{"compound": "AlScGa4In2Se12", "space_group": "P1", "system": "+0.75% biaxial strain in the (010) plane", "method": "GGA-PBEsol", "effective mass of electrons [m_0]": 0.18}